First-principles data

MACE-MPA-0 (machine-learned potential) predicts that InGa6Sb5As2 (space group R3m, #160) has a ΔHf of -0.2 eV per atom.

PBEsol gives In2VF6 (space group C2/m) (spins ferromagnetic) a ΔHf of -2.3 eV per atom.

MACE-MPA-0 (machine-learned potential) gives MnAg3Zn4 (space group P4/mmm, #123) a ΔHf of 0.0 eV per atom.

PET-OMat-S (machine-learned potential) gives PtZrVTe6 (space group Cm, #8) (remark: doubtful: it includes the strain energy of another functional's geometry) a ΔHf of -0.5 eV per atom.

PBEsol gives Ru3Co5 (space group Cmmm, #65) a ΔHf of 0.2 eV per atom.

PBEsol predicts that Pb7STe6 (space group R-3m) has a ΔHf of -0.4 eV per atom.

WC gives tetragonal BTO (remark: doubtful: it includes the strain energy of another functional's geometry) a ΔHf of -3.2 eV per atom. In experiments on BaTiO3 (P4mm), the formation enthalpy is -1647 kJ/mol, or -3.414 eV/atom (298 K).

PBEsol gives K2UBr6 (space group Fm-3m, #225) a ΔHf of -1.6 eV per atom.

rev-vdW-DF2 gives Ta2Sn3Te10 (space group P-3m1) a ΔHf of -0.1 eV per atom.

SevenNet-l3i5 (machine-learned potential) predicts that TaNbCo4Al2 (space group P4/mmm, #123) has a ΔHf of -0.5 eV per atom.

HSE06 gives zinc germanium arsenide (space group P-4m2, #115) (remark: doubtful: it includes the strain energy of another functional's geometry) a ΔHf of -0.2 eV per atom. When ZnGeAs2 (I-42d) is measured, the formation enthalpy is -73.2 kJ/mol.

PBEsol gives Hf3In5 (space group Pmmm, #47) a ΔHf of -0.2 eV per atom.

SOGGA11 gives Pd4AuCuSn2 (space group Pmmm, #47) a ΔHf of -0.4 eV per atom.

PBEsol gives Al3Co (space group Immm, #71) a ΔHf of -0.3 eV per atom. Experiment gives Al3Co (phase not stated) a formation enthalpy of -36.4 kcal/mol (298 K).

OFR2 predicts that NbTiSn2Se8 (space group C2/m, #12) (remark: doubtful: it includes the strain energy of another functional's geometry) has a ΔHf of -0.7 eV per atom.

r2SCAN gives TiCrC (space group R3m, #160) a ΔHf of -0.3 eV per atom.

PBEsol predicts that WMoRuNi (space group Pmm2, #25) has a ΔHf of 0.0 eV per atom.

r²SCAN+rVV10 gives WRhPtPd (space group P4mm, #99) (remark: doubtful: it includes the strain energy of another functional's geometry) a ΔHf of -0.2 eV per atom.

r2SCAN gives BeZnSi2P4 (space group Aem2, #39) a ΔHf of -0.4 eV per atom.

PBEsol gives Cs3AlF6 (space group I4/m) a ΔHf of -3.2 eV per atom.

rVV10 predicts that Ta2W3Ti2 (space group R-3m, #166) has a ΔHf of 0.0 eV per atom.

MACE-MPA-0 (machine-learned potential) gives Lu2ZnSi2 (space group Immm, #71) a ΔHf of -0.6 eV per atom.

SCAN gives Ba2Tl2O5 (space group Ima2, #46) (remark: doubtful: it includes the strain energy of another functional's geometry) a ΔHf of -1.8 eV per atom.

PBEsol predicts that Mn3CoGa4 (space group P4/mmm) has a ΔHf of -0.2 eV per atom.